DFT results

Task: estimate the r2SCAN + Landauer transport result for Al-site Mn in the Σ5 (210)/[001] symmetric tilt GB of RuAl with the CsCl structure (2.51 solutes per nm² of boundary) (remark: this method missed its lab check on pure metals' clean boundaries; what a magnetic solute adds depends strongly on the functional; may not be converged).
Answer: specific resistance for spin-up electrons 3.93 fΩ m² and spin-down specific resistance 4.00 fΩ m²

Q: What does r2SCAN + Landauer transport give for Mo at the Σ5 (210)[001] symmetric tilt grain boundary in fcc Cu (substituting for Cu, 3.5 solute atoms per nm²) (remark: this method missed its lab check on pure metals' clean boundaries; what a magnetic solute adds depends strongly on the functional; the functionals differ on the solute's moment; may not be converged)?
A: The specific resistance for spin-up electrons is 1.49 fΩ m² and the spin-down specific resistance is 1.46 fΩ m².

Task: estimate the r2SCAN + Landauer transport result for Co at the symmetric Σ9 (114)[1-10] tilt GB in Ir (fcc) (replacing Ir, 3.19 solute atoms per nm²) (remark: this method missed its lab check on pure metals' clean boundaries; a lower structure may exist; the functionals differ widely on the added resistance; what a magnetic solute adds depends strongly on the functional; may not be converged).
Answer: specific resistance for spin-up electrons 1.23 fΩ m² and spin-down specific resistance 1.18 fΩ m²

Q: What does PBEsol + Landauer transport give for the (21-34) twin grain boundary in WC-structured TaN (remark: the same calculation in r2SCAN missed its lab check on pure metals' clean boundaries; a lower structure may exist; sensitive to the cell, as the crystal has few channels)?
A: The specific resistance for spin-up electrons is 247 fΩ m² and the spin-down specific resistance is 127 fΩ m².